Q: What does r²SCAN+rVV10 give for a (0001) slab of CoNi<sub>2</sub>Al<sub>4</sub> intermetallic in R-3m (6.5 Å slab)?
A: The surface energy is 1.99 J/m2.

Task: estimate the PET-OMat-S (machine-learned potential) result for a (100) slab of Co<sub>3</sub>Ga intermetallic in I4/mmm (7.2 Å slab).
Answer: surface energy 2.02 J/m2

Task: estimate the DFT-PBEsol result for a (010) slab of calcium zinc germanide Ca<sub>2</sub>Zn<sub>3</sub>Ge in Pmc2<sub>1</sub> (7.7 Å slab).
Answer: surface energy 1.04 J/m2

Task: estimate the r²SCAN+SOC result for the (001) surface of WPd12 in Im-3 (3.7 Å film) (remark: doubtful: it includes the strain energy of another functional's geometry).
Answer: surface energy 1.87 J/m2

Q: What does DFT-HSE06 give for the (10-10) surface of D019 Fe3Ge in P63/mmc (8.8 Å film) (remark: doubtful: it includes the strain energy of another functional's geometry)?
A: The surface energy is 1.34 J/m2.

Q: What does DFT-PBEsol give for a (11-20) slab of Sr<sub>6</sub>Rh<sub>2</sub>Ag intermetallic in P-31m (3.7 Å slab)?
A: The surface energy is 0.64 J/m2.

Q: What does DFT-HSE06 give for the (10-11) surface of Pd2Te3 in R-3c (8.6 Å film) (remark: doubtful: it includes the strain energy of another functional's geometry)?
A: The surface energy is 0.46 J/m2.

Q: What does DFT-r2SCAN give for a (110) slab of Sc<sub>5</sub>RhGa<sub>4</sub> intermetallic in P4/mmm (9.3 Å slab)?
A: The surface energy is 1.33 J/m2.

Task: estimate the r²SCAN+rVV10 result for a (100) slab of Mn<sub>2</sub>Zn<sub>5</sub> intermetallic in C2/c (11.7 Å slab) (remark: not the ground state; doubtful: it includes the strain energy of another functional's geometry).
Answer: surface energy 1.41 J/m2

Task: estimate the SevenNet-l3i5 (machine-learned potential) result for a (100) slab of scandium cobalt iron germanide ScCoFeGe<sub>2</sub> in I-4m2 (5.8 Å slab).
Answer: surface energy 1.55 J/m2

Q: What does r²SCAN+SOC give for a (010) slab of Au<sub>3</sub>Cu<sub>2</sub>In intermetallic in Cmmm (6.5 Å slab) (remark: doubtful: it includes the strain energy of another functional's geometry)?
A: The surface energy is 0.79 J/m2.

Q: What does DFT-PBEsol give for the (100) surface of Pb4SnSe5 in C2/m (12.4 Å film)?
A: The surface energy is 0.43 J/m2.

Q: What does DFT-HSE06 give for a (100) slab of Ag<sub>2</sub>Zn<sub>8</sub>Ga intermetallic in C2/m (6.7 Å slab) (remark: doubtful: it includes the strain energy of another functional's geometry)?
A: The surface energy is 0.91 J/m2.

Q: What does DFT-r2SCAN give for a (110) slab of VPd<sub>5</sub>Cu<sub>4</sub> intermetallic in P4/mmm (8.5 Å slab)?
A: The surface energy is 1.60 J/m2.

Task: estimate the DFT-r2SCAN result for a (111) slab of rubidium palladium fluoride Rb<sub>2</sub>PdF<sub>6</sub> in Fm-3m (19.8 Å slab).
Answer: surface energy 0.13 J/m2

Task: estimate the DFT-PBEsol result for a (110) slab of MgMnRhPt intermetallic in F-43m (4.3 Å slab).
Answer: surface energy 1.71 J/m2